According to r2SCAN, Zr3MgLa2Ba2O12 (P1, #1) has a lattice thermal conductivity along the a axis at 300 K from the Boltzmann transport equation with r2SCAN of 2.12 W/m·K, a component of the lattice thermal conductivity tensor along b at 300 K (DFT-r2SCAN, BTE) of 2.12 W/m·K, a lattice thermal conductivity κL in the c direction at 300 K from the phonon BTE with the r2SCAN functional of 2.32 W/m·K, a phonon mean free path at 50% cumulative lattice thermal conductivity at 300 K (BTE, r2SCAN) of 34.3 nm, an isotropic average of the lattice thermal conductivity tensor at 300 K without isotopic disorder (phonon Boltzmann equation, r2SCAN meta-GGA) of 2.19 W/m·K and a four-phonon scattering rate of heat-carrying phonons normalized to their total rate at 300 K (Boltzmann equation, r2SCAN functional) of 9.2 %.